Computed values

Mg-on-Al substitutional defect near the amorphous Al2O3/amorphous InGa3Zn2O8 heterointerface, at a depth of 0.0 Å in amorphous InGa3Zn2O8 from interface 1, 5-fold coordinated by O
functional: DFT-HSE06
remark: one site in one model; a metastable level; the glass itself may hold the carrier; this method missed its lab check
defect level (0/-1) above EV of a-InGa3Zn2O8: 0.75 eV
energy from the 0/-1 transition level up to the amorphous InGa3Zn2O8 CBM: 2.11 eV
defect level (0/-1) above EV of a-Al2O3: 0.49 eV
energy from the 0/-1 transition level up to the amorphous Al2O3 CBM: 4.95 eV

gas-phase dissociative ionization e⁻ + SePh2 → SePh⁺ + Ph + 2 e⁻
functional: r2SCAN-D4//ωB97X-D3(BJ)
remark: not checked against measurements
thermodynamic threshold energy at 0 K: 10.95 eV

Cl-doped Zn2SnO4 (P4122), 3.12% Cl_O, 1.5×10²¹ cm⁻³, ordered neutral dopant array, site next to 3 zinc and 1 tin atoms, undoped r2SCAN cell, site symmetry 1, no spin-orbit coupling
functional: LAK on r2SCAN geometries
remark: not checked against measurements
VBM shift upon doping, with host-core alignment: -0.058 eV
spectral weight retained by the valence band edge: 94 %
Cl-projected weight of the valence-band edge: 0.5 %
ΔE_CBM (doped minus undoped, host cores aligned): 0.001 eV
unfolded spectral weight of the conduction band minimum: 98 %
Cl contribution to the conduction band minimum: 1.4 %

an extra Na atom in amorphous Ta4N5, relaxed from the largest voids, mean over sites
functional: DFT-r2SCAN
remark: not checked against measurements; a learned potential made the glass; the glass settled further at some sites; an estimate, as the glass settled further at some sites
solution energy relative to bulk Na: 0.15 eV

TiN/Al0.67Sc0.33N/TiN stack in short circuit ((0001)-oriented wurtzite film, N-terminated (111) electrodes), single-domain film of 8 cation layers, zigzag-chain ordering of the minority cation, abrupt interfaces, rocksalt TiN coherently strained to the film
functional: self-consistent HSE06 on r2SCAN+rVV10 geometries
remark: not checked against measurements; the electrode is strained by up to 5.6%; a hybrid is unreliable in the metal
Ez in the film (+z along the out-of-plane polarization): -0.3 MV/cm

reaction Al(EtCp)Cl2* → AlCl2* + (EtCp)* on Al/Ru-terminated RuAl(110)
functional: r2SCAN+rVV10//rev-vdW-DF2
remark: this method puts whole depositions too far uphill; an adsorbate's ring lies on the surface, and has nearly left its metal; the slab's lower magnetic state isn't used
ΔrE for separately adsorbed species: -0.03 eV

reaction Ru(dmbd)(CO)3* + O* → Ru(CO)3* + CH3C(CH2)C(CH3)CH2O* on Ru(10-15), dmbd: 2,3-dimethylbutadiene
functional: optB88-vdW//rev-vdW-DF2
remark: the same calculation in rev-vdW-DF2 missed its lab check; the barrier may be far too high, as the path may not begin at the reactant's lowest pose
activation barrier from reactants adsorbed at infinite separation: 1.88 eV

polar orthorhombic (Pca21) Hf0.5Zr0.5O2 with Sr on 3.12% of the cation sites and compensating vacancies on 1.56% of the O sites, (111) epitaxial film, biaxial strain of +2%, alloy modelled by one Zr16Hf15SrO63 SQS, spatially uniform switching by oxygen transit through the metal planes, via Pbcm
functional: DFT-r2SCAN
remark: the same calculation in r2SCAN+rVV10 missed its lab check; real films switch at far lower fields
intrinsic coercive field for forward switching, from the steepest slope of the energy path: 18.4 MV/cm
Ec,int from the path's maximum slope, backward direction: 16.8 MV/cm

Ni_4/Si(100)-p(2×2), clean, asymmetric dimers, without surface reaction
functional: r2SCAN+rVV10 in VASP
remark: this method missed its lab check; an atom lies within the surface; may include a change of the surface itself; the lowest form lies wholly beneath the top layer; rests on an intact structure that is metastable against reacting with the surface; the flat form may be barely stable, or a saddle; the flat form isn't level
ΔE(upright or heaped − flat-lying): 1.73 eV

Ge4Se3S (P-1), Au on Ge's site, an ordered alloy, on the 2i site with 1 S + 2 Se neighbours at a mean 2.53 Å
functional: DD-RSH-CAM
remark: a further charge may be stable; this method missed its lab check
q_max (stable charge states): 0.00 e

Rh(acac)3 adsorbed on Al/Rh-terminated RhAl(110), acac: acetylacetonate
functional: r2SCAN+rVV10//rev-vdW-DF2
remark: the same calculation in rev-vdW-DF2 missed its lab check on binding energies
harmonic Gibbs free energy of adsorption at 10 Pa and 200 °C: -0.29 eV
harmonic Gibbs free energy of adsorption at 10 Pa and 300 °C: 0.09 eV
harmonic Gibbs free energy of adsorption at 10 Pa and 400 °C: 0.47 eV

freestanding (111)-oriented monoclinic Hf0.5Zr0.5O2 (P21/c) thin film with a thickness of 6 cation layers, Hf and Zr in alternate planes, bare, doped with 2 N for O and 1 O vacancy per 49 Å² cell, dopants in the middle layers
functional: r2SCAN+rVV10
remark: not checked against measurements
average bond-vector distortion on doping, cation layer 1 from the surface, two-face average: 0.03 Å
average bond-vector distortion on doping, cation layer 2 from the surface, two-face average: 0.07 Å
average bond-vector distortion on doping, cation layer 3 from the surface, two-face average: 0.27 Å

the aqueous reaction SiF3(SiH2CH3) + H2O2 → SiF3(OSiH2CH3) + H2O, undissociated molecules at 1 mol/L in pure water, no explicit solvent
functional: ωB97M-V/C-PCM//B3LYP-D4
remark: checked against only a few measurements
reaction Gibbs energy ΔrG at 25 °C: -548.1 kJ/mol

AlN, S-vacancy pair (S_N–V_N), charge -1, spin 1/2, about C1 symmetry, nucleus: Al with 3 N at 1.93 to 1.95 Å, 2.91 Å from the atom with the most spin
functional: DFT-HSE06
remark: the isotropic part lacks core polarization
isotropic hyperfine parameter a for ²⁷Al: 190 MHz
axial part b of the aluminum-27 hyperfine interaction (A∥ = A_iso + 2b): 14.6 MHz

clean rutile SnO2(110) slab, ordered monolayer of the alcohol C12H26O (R-OH → RO* + H*, R = dodecyl, H* on a surface anion), Γ = 4.66 molecules nm⁻², 2/cell
functional: r2SCAN+rVV10 on rev-vdW-DF2 geometries
remark: this kind of calculation missed its lab check; sensitive to the slab's thickness; such changes were mostly too negative; protons moved, so the layer isn't quite the equation's product
coating-induced vacuum level shift without band bending: -2.18 eV

amorphous indium-zinc oxide (1:1 In:Zn), O atom (bonded to 2 In and 1 Zn; 1.53 Å from the defect) at interstitial H (charge +1; as a hydroxyl; nearest metals In at 2.6 Å, Zn at 2.6 Å, In at 2.6 Å, In at 2.7 Å and In at 3.2 Å)
functional: DFT-r2SCAN
remark: not checked against measurements; a learned potential made the glass; without the cell's charged background, about 0.2 eV higher per unit of positive charge; with the core hole its sign may differ
O 1s binding energy shift in the initial-state approximation, relative to the O mean in the pristine film: 0.39 eV
ΔEB(O 1s, initial state) with respect to the same site in the defect-free cell: 0.32 eV